At the GGA-PBEsol level, a neutral Br vacancy (site 2 of 2) in AgMnBr3 in C2/m (30-atom cell) shows a cell spin magnetic moment of 29 Bohr magnetons and a largest atomic spin magnetic moment of 4.446 Bohr magnetons.

At the r²SCAN+rVV10 level, a neutral fluorine-site vacancy (next to 2 Li and 1 Mn) in monoclinic Li$_2$MnF$_5$ in #15 (32-atom cell) shows a cell spin magnetic moment of 1 Bohr magnetons and a largest atomic spin magnetic moment of 4.208 Bohr magnetons.

According to r²SCAN, a neutral Ba vacancy (site 1 of 2) in KBa2TlI6 in R3 (30-atom cell) has a cell spin magnetic moment of 2 Bohr magnetons and a largest atomic spin magnetic moment of 0.230 Bohr magnetons.

At the LDA level, a neutral polonium interstitial in zinc blende beryllium polonide (32-atom cell) (remark: doubtful: the moment doesn't fit the electron count, so bands are partly filled on this k-mesh) shows a cell spin magnetic moment of 0.960 Bohr magnetons and a largest atomic spin magnetic moment of 0.173 Bohr magnetons.

At the TASK level, a neutral hafnium-site vacancy in monoclinic ordered Hf$_{0.5}$Zr$_{0.25}$Ti$_{0.25}$O$_2$ in #12 (36-atom cell) shows a cell spin magnetic moment of 4 Bohr magnetons and a largest atomic spin magnetic moment of 0.598 Bohr magnetons.

According to optB88-vdW, a neutral Cu-on-Cr antisite in CuCrO2 in C2/m (32-atom cell) has a cell spin magnetic moment of 2.997 Bohr magnetons and a largest atomic spin magnetic moment of 2.615 Bohr magnetons.

At the HSEsol level, Ge substituting for Fe in Fe2O3 in R-3c (1 in 16) shows a cell spin magnetic moment of 70 Bohr magnetons and a largest atomic spin magnetic moment of 4.132 Bohr magnetons.

According to r²SCAN+rVV10, a substitutional nitrogen impurity at the oxygen site (4-fold site) in cubic Co$_4$B$_6$O$_{13}$ in #217 (1 in 26) (remark: not the ground state; doubtful: the run may have ended in a false, metastable or unconverged electronic or spin state) has a cell spin magnetic moment of 25 Bohr magnetons and a largest atomic spin magnetic moment of 2.644 Bohr magnetons.

According to r²SCAN+D4, a substitutional zinc impurity at the silicon site (site 2 of 2) in moganite (silicon dioxide) (1 in 18) has a cell spin magnetic moment of 2 Bohr magnetons and a largest atomic spin magnetic moment of 0.397 Bohr magnetons.

According to GGA-PBEsol, Br substituting for O (3-fold site) in BaNiSe2O8 in R-3 (1 in 32) (remark: doubtful: the cell isn't fully relaxed) has a cell spin magnetic moment of 9 Bohr magnetons and a largest atomic spin magnetic moment of 1.603 Bohr magnetons.

According to BEEF-vdW, a substitutional lanthanum impurity at the europium site in tetragonal EuHCl (europium hydride chloride) in #129 (1 in 8) (remark: doubtful) has a cell spin magnetic moment of 49.48 Bohr magnetons and a largest atomic spin magnetic moment of 6.674 Bohr magnetons.

At the AM05 level, a substitutional sulfur impurity at the oxygen site (next to 6 Ba) in rhombohedral Ba$_3$NiO$_4$ in #167 (1 in 16) shows a cell spin magnetic moment of 8 Bohr magnetons and a largest atomic spin magnetic moment of 1.266 Bohr magnetons.

At the mBEEF level, a neutral aluminum-site vacancy in orthorhombic AlB$_4$N$_5$ in #44 (50-atom cell) shows a cell spin magnetic moment of 0.999 Bohr magnetons and a largest atomic spin magnetic moment of 0.311 Bohr magnetons.

According to HSE, a neutral oxygen-site vacancy in rhombohedral NaNbO$_3$ (sodium niobium oxide) in #161 (40-atom cell) (remark: doubtful) has a cell spin magnetic moment of 2 Bohr magnetons.

At the GGA-PBEsol level, O substituting for F in HgGeF6 in R-3 (1 in 24) shows a cell spin magnetic moment of 1 Bohr magnetons and a largest atomic spin magnetic moment of 0.782 Bohr magnetons.

According to r²SCAN+D3(BJ), a neutral cadmium-site vacancy (next to 3 S and 1 Se) in orthorhombic Cd$_5$ZnS$_4$Se$_2$ in #25 (24-atom cell) (remark: doubtful: the moment doesn't fit the electron count, so bands are partly filled on this k-mesh) has a cell spin magnetic moment of 1.444 Bohr magnetons and a largest atomic spin magnetic moment of 0.262 Bohr magnetons.

At the r²SCAN level, a neutral silicon-site vacancy (site 1 of 3) in rhombohedral ordered TiPtGe$_{0.25}$Si$_{0.75}$ in #160 (36-atom cell) shows a cell spin magnetic moment of 2 Bohr magnetons and a largest atomic spin magnetic moment of 0.286 Bohr magnetons.

According to GGA-PBEsol, neutral antisite germanium on the nickel sublattice in rhombohedral NiIn$_2$GeO$_6$ in #146 (40-atom cell) has a cell spin magnetic moment of 6 Bohr magnetons and a largest atomic spin magnetic moment of 1.547 Bohr magnetons.

At the GGA-PBEsol level, neutral antisite sulfur on the palladium sublattice in orthorhombic U$_2$PdS$_4$ in #43 (28-atom cell) shows a cell spin magnetic moment of 16 Bohr magnetons and a largest atomic spin magnetic moment of 1.802 Bohr magnetons.

According to AK13, a substitutional cadmium impurity at the zinc site in tetragonal Cu$_2$ZnO$_4$ in #141 (1 in 4) (remark: not the ground state) has a cell spin magnetic moment of 16 Bohr magnetons and a largest atomic spin magnetic moment of 0.917 Bohr magnetons.

According to HSE, a substitutional rhenium impurity at the silicon site in cubic BaSi$_2$ (barium disilicide) in #212 (1 in 16) (remark: doubtful) has a cell spin magnetic moment of 0.248 Bohr magnetons and a largest atomic spin magnetic moment of 0.033 Bohr magnetons.

According to GGA-PBEsol, a substitutional nitrogen impurity at the oxygen site (site 1 of 3) in tetragonal Ba$_2$CuSi$_2$O$_7$ in #113 (1 in 28) has a cell spin magnetic moment of 5 Bohr magnetons and a largest atomic spin magnetic moment of 0.642 Bohr magnetons.

According to r²SCAN, a substitutional gallium impurity at the mercury site (site 2 of 2) in trigonal MgCdHgS$_3$ in #156 (1 in 6) (remark: doubtful: the moment doesn't fit the electron count, so bands are partly filled on this k-mesh) has a cell spin magnetic moment of 0.556 Bohr magnetons and a largest atomic spin magnetic moment of 0.053 Bohr magnetons.

At the r²SCAN level, a substitutional bromine impurity at the iodine site in a sheet of Ca$_2$MnI$_6$ (1 in 24) shows a cell spin magnetic moment of 20 Bohr magnetons and a largest atomic spin magnetic moment of 4.665 Bohr magnetons.

According to r²SCAN, a substitutional arsenic impurity at the sulfur site (site 1 of 3) in α′-gallium sesquisulfide in #9 (1 in 24) has a cell spin magnetic moment of 1 Bohr magnetons and a largest atomic spin magnetic moment of 0.399 Bohr magnetons.

According to PBEsol+D3(BJ), a neutral Cd vacancy in CdZnO2 in I-42d (32-atom cell) has a cell spin magnetic moment of 1.906 Bohr magnetons and a largest atomic spin magnetic moment of 0.372 Bohr magnetons.

At the GGA-PBEsol level, a neutral Ti-on-Ta antisite (8-fold site) in MgTiTa2O8 in C2 (24-atom cell) shows a cell spin magnetic moment of 0.909 Bohr magnetons and a largest atomic spin magnetic moment of 0.093 Bohr magnetons.

At the TASK level, a substitutional zirconium impurity at the niobium site in tetragonal NbAsO$_5$ (niobium oxide arsenate) in #85 (1 in 4) shows a cell spin magnetic moment of 0.998 Bohr magnetons and a largest atomic spin magnetic moment of 0.586 Bohr magnetons.

At the TASK level, a substitutional chromium impurity at the copper site (site 1 of 2) in monoclinic Cu$_2$SiS$_3$ in #9 (25% Cr) shows a cell spin magnetic moment of 5 Bohr magnetons and a largest atomic spin magnetic moment of 3.876 Bohr magnetons.

According to GGA-PBEsol, a substitutional chlorine impurity at the sulfur site (site 2 of 2) in monoclinic Na$_3$BS$_3$ (sodium orthothioborate) in #15 (1 in 12) has a cell spin magnetic moment of 1 Bohr magnetons and a largest atomic spin magnetic moment of 0.237 Bohr magnetons.

At the r²SCAN+rVV10 level, a substitutional aluminum impurity at the iron site in cubic HfTaFe$_4$ in #216 (1 in 16) (remark: doubtful) shows a cell spin magnetic moment of 26.46 Bohr magnetons.

At the r²SCAN+D3(BJ) level, a substitutional antimony impurity at the osmium site in orthorhombic OsCl$_4$ (osmium tetrachloride) in #65 (1 in 6) (remark: doubtful) shows a cell spin magnetic moment of 3 Bohr magnetons.